{"compound": "(100) InGa₄P₂As₃ surface", "space_group": "I4̄m2", "system": "6.0 Å film", "method": "HISS", "valence band maximum below the vacuum level [eV]": 5.68}
{"compound": "Ga4N3P", "system": "(11-20) film, about 8 Å thick (on the ordered crystal's own axes), with As for the outermost P", "method": "GGA-PBEsol", "valence band maximum below the vacuum level [eV]": 4.83}
{"compound": "(110) NiBiO₄ surface", "space_group": "I4₁md", "system": "9.5 Å film", "method": "r²SCAN", "valence band maximum below the vacuum level [eV]": 6.86}
{"compound": "Cd2Zn3S4Se", "space_group": "Imm2", "system": "(100) surface, 3.9 Å film", "method": "HISS", "valence band maximum below the vacuum level [eV]": 6.86}